We ran ωB97M-V/C-PCM//B3LYP-D4 on the scission of the Si-N bond of Si(OH)₃-NH₂ (a Si3N4 model cluster) by H₂PO₄⁻ in aqueous solution (3 additional explicit H₂O, etchant at 1 mol L⁻¹, associative reaction path) (remark: this method missed its lab check; ωB97M-V's Si-N barriers are far below those from measured etch rates) and found that its Gibbs energy barrier at 25 °C (largest rise from the reactants or any minimum reached first) is 25.2 kJ/mol and its log10 of the Eyring rate per bond in s⁻¹ (25 °C, 1 mol/L of etchant) is 8.4.
When the gas-phase dissociative electron attachment e⁻ + BF3(py) → BF2(py)⁻ + F (py: pyridine) is calculated with ωB97M-V//ωB97X-D3(BJ) (remark: not checked against measurements), the thermochemical threshold energy at 0 K is 5.30 eV.